PBEsol, from the optical spectrum predicts that Ca4TlPb3 in Im-3m (wavelength: 800, thickness: 10) has a Drude plasma energy ħω_p of 6.18 eV.

r2SCAN, from the optical spectrum predicts that hexagonal RaNbO$_3$ in #194 has a Drude plasma energy ħω_p of 2.09 eV.